Simulation summary

compound	space group	method	remark	mixing energy relative to Te and Se in the P3121 structure [meV atom⁻¹]
TeSe	P2, No. 3	r²SCAN+rVV10	doubtful	12.28
Te5Se	C2, No. 5	r²SCAN+D4	doubtful: it includes the strain energy of another functional's geometry	-1.931
Te2Se	P1, No. 1	PW91	doubtful: it includes the strain energy of another functional's geometry	-15.43